First-principles data

Within r2SCAN+rVV10, R-3m RbYS2(0001) on R-3c Al2O3(0001) is found to have a work of separation of 0.481 J/m², a shortest distance across of 2.50 Å and an interface dipole of -2.72 eV.
a trigonal MgBe2N2(10-11)/tetragonal CuBSe2(110) stack was studied in r2SCAN+rVV10, where its work of separation equals 0.376 J/m², its shortest distance across equals 2.86 Å and its interface dipole equals 0.00270 eV.
Within r2SCAN+rVV10, a tetragonal TaO2(100)/NaCl-type PaAs(100) stack is found to have a work of separation of 1.61 J/m², a shortest distance across of 2.08 Å and a contact potential of 0.951 eV.
a cubic SrN2O6(110)/cubic AlP(110) stack, coincidence cell 2 was studied in r2SCAN+rVV10, where its work of separation equals 0.581 J/m², its shortest distance across equals 1.93 Å and its interface dipole equals -1.43 eV.
Within r2SCAN+rVV10, an orthorhombic V3B4(112)/hexagonal CaAgAs(0001) stack, coincidence cell 2 (remark: this method failed a lab check: work of separation) is found to have a work of separation of 1.35 J/m².
Within r2SCAN+rVV10 with HSE06 band edges, Cu(111) on MgO(001) is found to have an electron barrier of 3.51 eV.
Im-3m V(110) on R-3m HgIn(11-20) was studied in r2SCAN+rVV10, where its work of separation equals 2.74 J/m², its shortest distance across equals 2.78 Å and its contact potential equals 1.02 eV.
Pmn21 TaIrTe4(001) on Pna21 CdP2(100) was studied in r2SCAN+rVV10, where its shortest distance across equals 2.86 Å and its interface dipole equals -0.0183 eV.
a ZrNI/PbI2 heterobilayer was studied in r2SCAN+rVV10 with HSE06 band edges (remark: this method failed a lab check: barrier for holes), where its hole barrier from the lower sheet into the upper equals -1.42 eV.
KBaHg6 (P-6m2) was studied in r2SCAN+rVV10, where its work of adhesion to sapphire(0001) by r2SCAN+rVV10 equals 1.24 J/m² and its wetting ratio with sapphire(0001) by r2SCAN+rVV10 equals 1.2.
Within r2SCAN+rVV10, Fm-3m ZrN(100) on F-43m InSb(100) is found to have a shortest distance across of 2.64 Å and an interface dipole of -2.01 eV.
a cubic ScS(100)/rhombohedral Sb2Te3(0001) stack was studied in r2SCAN+rVV10, where its shortest distance across equals 3.04 Å and its interface dipole equals -1.32 eV.
Within r2SCAN with HSE06 band edges, Tl on GaAs(110) (remark: this method failed a lab check: a barrier's change between two contacts on one III–V crystal; this method failed a lab check: a barrier's change between two nitrides or other such compounds on Si or Ge) is found to have an electron barrier of 0.857 eV and a hole barrier of 0.368 eV.
Within r2SCAN+rVV10, a cubic TiN(100)/cubic ZnTe(100) stack is found to have a shortest distance across of 2.02 Å and an interface dipole of -1.31 eV.
P-6m2 NbN(10-10) on Amm2 KNbO3(100), fit 2 was studied in r2SCAN+rVV10 (remark: this method failed a lab check: work of separation), where its work of separation equals 0.714 J/m².
a film of cubic VH2(111) on rhombohedral InF3(0001) was studied in r2SCAN+rVV10 with HSE06 band edges (remark: this method failed a lab check: a barrier's change between two metals on one substrate), where its electron barrier equals 0.377 eV and its hole barrier equals 6.06 eV.
Within r2SCAN+D4, Bi2TeS2 (R3m) is found to have a formation energy of -0.38 eV per atom.
Within r2SCAN+rVV10, a TiO2(110) (P4_2/mnm)/tetragonal Pr2O2Te(101) stack is found to have a work of separation of 0.839 J/m², a shortest distance across of 2.47 Å and an interface dipole of 1.84 eV.
a TaN(10-11) (P-62m)/antifluorite Ir2P(110) stack was studied in r2SCAN+rVV10, where its work of separation equals 3.42 J/m², its shortest distance across equals 1.98 Å and its contact potential equals -1.11 eV.
Within r2SCAN with HSE06 band edges, the Hf/AlSb(001) interface (remark: this method failed a lab check: a barrier's change between two contacts on one III–V crystal; this method failed a lab check: a barrier's change between two nitrides or other such compounds on Si or Ge) is found to have an electron barrier of 0.929 eV and a hole barrier of 0.643 eV.
a film of orthorhombic CrB(010) on monoclinic Pb2O3(10-1) was studied in r2SCAN+rVV10 with HSE06 band edges (remark: this method failed a lab check: a barrier's change between two metals on one substrate), where its electron barrier equals 0.164 eV and its hole barrier equals 1.82 eV.
Hf5Si3 on SiGe(001) was studied in r2SCAN with HSE06 band edges, where its electron barrier equals 0.585 eV and its hole barrier equals 0.449 eV.
Within r2SCAN+rVV10 with HSE06 band edges, monolayer ZrNCl in contact with Zr(10-10) (remark: the sheet didn't stay whole; this method failed a lab check: a barrier's change between two contacts, against spectra) is found to have an electron barrier of -0.229 eV and a hole barrier of 3.11 eV.
a monoclinic HfZrO4(10-2) [ferroelectric hafnia (210)]/monoclinic Ta2O5(100) stack was studied in r2SCAN+rVV10, where its work of separation equals 2.10 J/m², its shortest distance across equals 1.99 Å and its interface dipole equals -1.72 eV.
Within r2SCAN+rVV10, a stannite-type Cu2CdGeTe4(110)/hexagonal WSe2(0001) stack is found to have a work of separation of 0.230 J/m², a shortest distance across of 2.43 Å and an interface dipole of 0.630 eV.
Within r2SCAN+rVV10 with HSE06 band edges, a film of fcc Cu(100) on cubic SiGe(110) (remark: this method failed a lab check: a barrier's change between two metals on one substrate) is found to have an electron barrier of 0.798 eV and a hole barrier of 0.210 eV.
Within r2SCAN+rVV10 with HSE06 band edges, the trigonal HfS2(0001)/hexagonal AlN(0001)A heterointerface is found to have a valence offset (film less substrate) of 2.75 eV and a conduction offset (film less substrate) of -1.05 eV.
the hexagonal WSe2(0001)/tetragonal SnO2(101) heterointerface was studied in r2SCAN+rVV10 with HSE06 band edges, where its valence offset (film less substrate) equals 2.95 eV and its conduction offset (film less substrate) equals 1.51 eV.
the a-Al2O3–Ni3Ru interface was studied in DFT-r2SCAN (remark: a learned potential made the glass), where its work function of the parted electrode equals 4.46 eV and its unrelaxed work of separation equals 1.57 J/m².
the rhombohedral KLaO2(0001)/orthorhombic SrN6(001) heterointerface was studied in r2SCAN+rVV10 with HSE06 band edges, where its valence offset (film less substrate) equals 3.72 eV and its conduction offset (film less substrate) equals 3.93 eV.
a rutile-type IrO2(100)/rhombohedral BaTiO3(11-20) stack, coincidence cell 2 was studied in r2SCAN+rVV10, where its shortest distance across equals 1.95 Å and its interface dipole equals 1.75 eV.
Within r2SCAN+rVV10, Al2Sr3P4 (C2/c) is found to have a density of 3.30 g/cm³, an energy above competing phases of -50 meV/atom and a cohesive energy of 4.25 eV/atom.